Calculated properties

With HSE06-D3//r²SCAN+rVV10, we obtain for W(NtBu)2(NMe2)2 adsorbed on bare monoclinic HfO2(-111) (coverage 0.57 per nm², intact) (remark: not checked against measurements) an adsorption energy (negative if bound) of -3.15 eV.
With ωB97M-V//r²SCAN+rVV10, we obtain for atomic Cl adsorbed on bare α-quartz SiO2(0001), closed by siloxane bridges (surface coverage 0.70 /nm²) (remark: not checked against measurements) an adsorption energy (negative if bound) of -0.10 eV and an adsorption energy (against half a free Cl2 molecule) of 1.15 eV.
Calculations on SiBr4 on the 2×1 reconstructed Si(100) surface terminated by one Cl per dimer atom (non-dissociative adsorption, θ = 0.85 nm⁻²) with r²SCAN+rVV10 (remark: not checked against measurements) yield an adsorption energy (negative if bound) of -0.34 eV.